LaScO3 (I4/mcm), under 7.5 GPa / GGA-PBEsol / a: 5.558 Å / cell length c: 8.037 Å / density: 6.204 g/cm^3 / average nearest-neighbor distance: 2.111 Å / shortest bond length from La to its first coordination sphere: 2.439 Å / d_max from La to its first coordination shell: 2.439 Å [experiment: LaScO3 (perovskite, Pnma) at ambient pressure: density 5.786 g/cm³ (from unit-cell volume)]
Cs2RbNiF5 (P4/mbm) / PBE+U / a: 7.859 Å / cell length c: 6.747 Å